Computed values

According to r2SCAN, a C_O center in wurtzite ZnO (space group P6₃mc, No. 186) has a shortest C–Zn bond length, q = 0 of 1.97 Å, a displacement of C from the lattice site in charge state 0 of 0.04 Å, a shortest C–Zn bond length, q = -1 of 1.94 Å and a displacement of C from the lattice site in charge state -1 of 0.03 Å.